Simulation summary

DFT (PBE) predicts that Ba2 Cs1 I5 [Cmcm] has a calculated band gap of 4.0 eV.
r2SCAN+rVV10 predicts that F15 Li2 Nb1 Ti2 [I4/m] has a calculated band gap of 4.9 eV.